Crystal	Method	Remark	Result
film of cubic PrH2(110) on monoclinic Cu6Sn5(110)	r2SCAN+rVV10	-	work of separation 1.51 J/m²; shortest distance across 1.64 Å; contact potential -2.68 eV
ScSi/Ge(100) metal-semiconductor junction	r2SCAN	-	interface energy 0.44 J/m²
film of cubic YAg(100) on trigonal Hf2N2S(01-11)	r2SCAN+rVV10	this method failed a lab check: work of separation	work of separation 2.15 J/m²
P63/mmc Zn(0001) on Fm-3m HfO2(111)	r2SCAN+rVV10	-	shortest distance across 2.07 Å; interface dipole 0.57 eV